Computed values

Compound & Case & Method & Remark & Thermodynamic transition level ε(+3/+2) relative to the valence band maximum of amorphous In3GaZn2O8 [eV] & Thermodynamic transition level ε(+3/+1) relative to the valence band maximum of amorphous In3GaZn2O8 [eV] \\
\hline
near-interface W_In in an a-HfO2/a-In3GaZn2O8 stack & 0.7 Å into the amorphous In3GaZn2O8 from interface 2, at a site bonded to 6 O & r2SCAN & one site in one model; one charge is only metastable; includes a wider rearrangement of the stack; not converged with the cell's size & 2.94 & 2.18 \\